First-principles data

Calculations on a P-for-In substitution (P$_{In}$) in ZnInGaO$_{4}$ [R3m, No. 160] (ordered model, charge +2, no free-carrier scattering, 1e20 defects/cm³) with HSE06 (partly with r2SCAN force constants) + T-matrix and Boltzmann transport (remark: the same calculation in r2SCAN missed its lab check on dopants that give free carriers; the defect's scattering is probably a little low; the real, disordered material conducts heat much less well) yield a mean phonon-defect scattering rate (0.5 THz) of 0.060 ns⁻¹, a mean phonon-defect scattering rate (1 THz) of 1.0 ns⁻¹, a mean phonon-defect scattering rate (1.5 THz) of 5.3 ns⁻¹, a mean phonon-defect scattering rate (2 THz) of 26 ns⁻¹ and a mean phonon-defect scattering rate (4 THz) of 100 ns⁻¹.